Fr8Pd4Bi3Sb [Imm2] / PBEsol / density of states within about 0.4 eV of the Fermi level: 0.709 states/eV per atom